Calculated properties

OH-terminated α-cristobalite SiO₂(101) with 4.9 single Si-OH groups per nm², band of the antisymmetric Si-O stretch of O bonded to two Si (one mode per cell) at the reacting site before the step O-SiMe3* + ZnEt2 → O-ZnEt* + SiMe3Et (earlier: SiMe3(NMe2) binds at O-H and loses NMe2 as HNMe2), 1.6 nm² cell / r²SCAN+rVV10 / mean bond length ⟨r⟩ of the stretching bonds: 1.626 Å / Cartesian force constant of the bonded pair projected onto the bond axis: 25.6 eV/Å²